Computed values

beta-Si3N4 (No. 176), B incorporated on the Si sublattice complexed with C incorporated on the N sublattice, in its lowest form at each charge by HSE (remark: not checked against measurements) => relaxation volume for q = -1, EF at the VBM -3.0 Å^3, V_rel (q = -1, EF = CBM) -5.3 Å^3
Si, Ta at a substitutional site, neutral, 1 unpaired electron, 1e20 defects/cm³ by HSE06 (partly with r²SCAN force constants) + T-matrix and Boltzmann transport (remark: the same calculation in r2SCAN missed its lab check; leaves out scattering by the defect's spin or reorientation; rough, as its electronic state depends on the k-points) => lattice thermal conductivity at room temperature with defect scattering from the mass difference only 63.7 W/m·K, phonon thermal conductivity at room temperature with defect-induced force-constant changes but no mass difference 80.7 W/m·K
unsupported 5-cation-layer Hf0.5Zr0.5O2 (101) slab cleaved from the tetragonal P42/nmc phase, indexed on a 3.6 × 3.6 × 5.2 Å cell, Hf and Zr in alternate planes, 2×1 cell, bare by r²SCAN+rVV10 (remark: not checked against measurements) => γ_surf (mean of both faces) 1.51 J m⁻², energy above the bulk monoclinic (P21/c) polymorph 518.8 meV per cation, E(parent bulk) − E(monoclinic P21/c bulk) 94.9 meV per cation, magnitude of the vacuum-level step across the film 0.02 eV
gaseous MoH(CO)4, name: tetracarbonylhydridomolybdenum by ωB97X-D3(BJ) => E_ZPE 1.080 eV